Simulation summary

Task: estimate the rSCAN result for As3PTe6 in Pm, No. 6 (remark: doubtful: it includes the strain energy of another functional's geometry).
Answer: energy of mixing ΔE_mix (reference states: As2Te3 and P2Te3, both in space group R-3m) -4.881 meV atom⁻¹